1. SnGe₈C₃ [Pmm2, No. 25]: HSE06 ΔHf 0.82 eV per atom
2. BaSrMg4Ag6 [P6/mmm]: HSE06 density of states within about 0.4 eV of the Fermi energy 0.403 states/eV per atom, highest Γ-point phonon frequency of the simulation cell 243.5 cm^-1, mixing enthalpy with respect to P6/mmm SrMg₂Ag₃ and P6/mmm BaMg₂Ag₃ -1.337 meV/atom
3. CuPt-ordered InGaP2 [R3m]: PBEsol ΔE relative to P4̄m2 11.55 meV/atom
4. HfAgCu [I4mm, No. 107]: r2SCAN lowest ω_opt(Γ) (< 0 if imaginary) 128.3 cm^-1
5. BaNbRhAs2 [I-4m2]: AM05 mean atomic volume 22.0 Å³/atom
6. KNaPb2Br6 [R3], +2.4% uniaxial strain along [1-100]: PBEsol calculated Eg 2.63 eV
7. L12 TiCo₃ [Pm3̄m, No. 221]: LDA net magnetic moment μ 0.00 μ_B/atom
8. CsRbMg₂P₂ [P4mm, No. 99]: DD-RSH-CAM calculated Eg 2.43 eV
9. PBiO₅ [C2/c, No. 15]: r2SCAN mean distance d_avg of the 4 nearest atoms from the P site 1.540 angstrom
10. RhCu [P4/nmm, No. 129]: TM ΔHf 0.04 eV per atom
11. BAlAs₂ [Pmm2, No. 25], -3% (001) biaxial strain: HSE06 lattice constant a 3.551 angstrom, b-axis length 11.02 angstrom, unit-cell parameter c 5.279 angstrom, D_calc 4.527 g/cc, mean NN distance 2.173 angstrom, d_min(As–first shell) 2.067 angstrom
12. Sr₄Ir₂Pt₂CN₃ [Fmmm, No. 69]: r2SCAN (remark: doubtful: the cell and its end members may not have kept one structure) mixing enthalpy with respect to Pmmm Sr₂IrPtN₂ and Pmmm Sr₂IrPtC₂ -47.24 meV/atom
13. CrB-type NbB, shear strain of +1.5% between the [001] and [010] directions: r2SCAN+SOC density of states within about 0.2 eV of the Fermi energy 0.226 states/eV per atom, average electron speed at the Fermi level 6.109 10⁵ m/s, ΔE vs. the undeformed cell 1.608 meV/atom, shear stress σs 2.997 GPa
14. Na₂ZnSnSeS₃ [Cm, No. 8]: PET-OMat-S (machine-learned potential) mean atomic volume 26.5 Å³/atom
15. PbSiN₂ [I4̄2d, No. 122]: r2SCAN mean atomic volume 13.6 Å³/atom
16. Sc₅AlSb₆ [R3, No. 146]: LDA density of states within about 0.4 eV of the Fermi energy 0.322 states/eV per atom
17. ZnTi₂Mo [P4/mmm, No. 123]: PET-OMat-S (machine-learned potential) stiffness matrix element C44 18.43 GPa, Poisson's ratio (Voigt–Reuss–Hill average) 0.383, longitudinal wave velocity of the polycrystalline aggregate 4.934 km s⁻¹, aggregate shear-wave velocity VS 2.147 km s⁻¹, θD from the mean sound velocity 287.0 K
18. Hf2CrIn [P4/mmm]: PBEsol (remark: doubtful: differences from other cells or methods may come from unequal k-meshes, smearings or other settings; without LO-TO splitting) maximum zone-center phonon frequency (no LO-TO splitting) 206 cm^-1
19. Pb4Zn2S3Se3 [P3m1]: CAM-B3LYP calculated minimum direct energy gap 4.358 eV
20. RuRh₄Ga₅ [P4/mmm, No. 123], in the RuRh₄Al₅ lattice: r2SCAN density of states within about 0.2 eV of the Fermi energy 0.260 states/eV per atom
21. NaSr₂LaSe₄ [P2/m, No. 10]: MS0 conduction-band effective mass 0.51 m_0
22. GaZn2Ge [R3m]: r2SCAN (remark: doubtful) mean NN distance 2.619 angstrom
23. Sr2AsBr [R-3m], +3.6% biaxial strain in the (0001) plane, other dimensions held: HSE06 calculated Eg 2.01 eV
24. MnAuGa [P6₃/mmc, No. 194]: vdW-DF net magnetic moment μ 1.18 μ_B/atom